Within BLYP, scandium ruthenium rhodium boride (ScRu2RhB2) [Cmmm, #65] is found to have a near-Fermi-level density of states (DOS, window half-width ≈ 0.2 eV) of 0.622 states/eV per atom.